DFT results

HSE predicts that CuHfSc<sub>2</sub> [P4/mmm, #123] (uniaxial [001] strain of -1%) (remark: without LO-TO splitting) has a maximum zone-center phonon frequency (no LO-TO splitting) of 183 cm-1.